compound & space group & functional & result \\
\hline
MoHg$_{2}$O$_{2}$F$_{4}$ & P1, triclinic & DD-r2SCANH with spin-orbit coupling & smallest vertical gap relative to the band gap E$_{g}$, both from DD-r2SCANH 0.06 eV \\
Ir$_{2}$ThBaN$_{2}$ & P-4m2, tetragonal & r²SCAN & average volume per atom 19 Å³ per atom \\